Simulation summary

Formula & Space group & Method & Calculated electronic band gap [eV] \\
\hline
tetragonal VPd & P4/nmm & HSE06 hybrid DFT & 0.00 \\